r2SCAN+SOC predicts that the LaVO4 (001) surface in I4_1/a, #88 (14.8 Å thick film) has an ionization potential of 7.09 eV. HSE12 gives the (100) surface of LaSnSe in P4/nmm (4.2 Å film) an ionization potential of 5.12 eV. PBEsol predicts that a sheet of In3GaSe3S has an ionization potential of 6.05 eV. HISS gives the SnGeSSe (100) surface in Pmmn, #59 (8.0 Å thick film) an ionization potential of 5.15 eV.